{"compound": "MgTa₂S₄", "space_group": "Imm2", "method": "r²SCAN", "maximum squared thickness-shear coupling factor [%]": 1.2, "maximum clamped-film piezoelectric constant e_31,f [C/m2]": 0.28, "highest figure of merit for piezoelectric energy harvesting [GPa]": 0.75}
{"compound": "Ag₃InF₇", "space_group": "Cm", "method": "r²SCAN", "remark": "has imaginary modes", "softest phonon mode frequency (negative if unstable) [cm⁻¹]": -13}